According to DFT-LDA, BC8 Sn has an average DOS within approximately ±0.2 eV of the Fermi level of 0.286 states/eV per atom.